Simulation summary

compound, space group, system, method, result, lab value
TaRuCo, P63/mmc, -1.5% uniaxial deformation along [0001], LDA, DOS within ~0.2 eV of E_F 0.656 states/eV per atom; E_strain 3.934 meV per atom; uniaxial stress σ (positive in tension) -6.494 GPa, -
As2Se3, C2/m, -0.5% uniaxial strain along [010], HSE06+D3(BJ), calculated E_g 1.00 eV, unstrained As2Se3 (amorphous): optical gap = 1.7 eV (optical absorption edge)